First-principles data

| compound | space group | theory | result |
|---|---|---|---|
| Te2Se | No. 194 | r²SCAN+rVV10 | −ε1/ε2 at 633 nm 1.5; solar-weighted absorptance of an optically thick sample 19 %; luminous transmittance of a 10 nm thick film 17 %; bandwidth of hyperbolic dispersion 0.00 eV; average interband dielectric loss factor ε″ over the 800–2500 nm band 145 |
| Tl2CaBr4 | No. 55 | r²SCAN+rVV10 | thallium electric field gradient (Vzz) 6.36 ×10²¹ V/m²; asymmetry parameter of the electric field gradient at Tl 0.87; calcium electric field gradient (Vzz) 1.18 ×10²¹ V/m²; asymmetry parameter of the electric field gradient at Ca 0.79; magnitude of e²qQ/h at the Ca site 1.16 MHz; maximum calcium nuclear quadrupole resonance (NQR) frequency 0.232 MHz |
| MnFe15 | No. 221 | r2SCAN meta-GGA | plasma energy 4.01 eV; root-mean-square Fermi velocity 3.92 ×10⁵ m/s; product of electrical resistivity ρ and carrier mean free path λ 13.3 ×10⁻¹⁶ Ω m²; degree of transport spin polarisation 22 % |
| Mg2Pd9Au | No. 123 | r2SCAN meta-GGA | resistivity × MFP, worst axis 11.5 ×10⁻¹⁶ Ω m² |
| Pd5Pt2Au5 | No. 12 | r2SCAN meta-GGA | reflectance at a wavelength of 450 nm 56 %; reflectance at a wavelength of 550 nm 62 %; reflectance at a wavelength of 633 nm 66 %; reflectance at a wavelength of 650 nm 67 % |
| SrZrGe2O7 | No. 5 | r²SCAN shifted to the HSE06 gap | refractive index in the long-wavelength limit 1.80; clamped-ion dielectric permittivity ε(∞) 3.23; RI at 589 nm 1.82; birefringence in the long-wavelength limit 0.040; optical birefringence at 589 nm 0.042; Abbe coefficient 46 |
| Ra5HO4 | No. 12 | r2SCAN meta-GGA | volume 23.7 Å³/atom |
| Sc4MgZn3 | R-3m | r2SCAN meta-GGA | resistivity × MFP, worst axis 17.3 ×10⁻¹⁶ Ω m² |